Calculated properties

Q: What does HSE06+D3(BJ) give for an O-vacancy–F complex near the interface of non-crystalline Al2O3 on SnO(001) (2.7 Å into the SnO from interface 1) (remark: one site in one model; one charge is only metastable; its depth differs with its charge; this method missed its lab check)?
A: The defect transition level (+1/0) above E_V of SnO is 0.84 eV, the defect transition level (+1/-1) above E_V of SnO is 0.83 eV and the defect transition level (0/-1) above E_V of SnO is 0.82 eV.

Q: What does r²SCAN+rVV10 give for Ir on Bi's site in rhombohedral Bi2Te3?
A: The QTAIM charge of the Ir atom with the defect in the 0 charge state is -0.20 e.

Task: estimate the r2SCAN result for Pt on Si's site with added H near the interface of SiO2 on Si(001) (3.6 Å into the Si from interface 1) (remark: one site in one model; this method missed its lab check).
Answer: d(Pt-H), q = -1 1.651 Å, harmonic wavenumber of the Pt-H stretching vibration for charge state -1 1895 cm⁻¹, anharmonic ν̃(Pt–H) stretch, charge state -1 1834 cm⁻¹, harmonic Pt–D stretching frequency, charge state -1 1344 cm⁻¹ and anharmonic fundamental Pt–²H stretch wavenumber, charge state -1 1313 cm⁻¹

Q: What does r²SCAN-D4//ωB97X-D3(BJ) give for the entrance-channel complex of the gas-phase RuH2(PF3)3 + SiH2Cl2 → RuH3(SiHCl2)(PF3)3 oxidative addition (singlet) (remark: not checked against measurements)?
A: The enthalpy relative to the separated reactants at 298 K is -70.5 kJ mol⁻¹.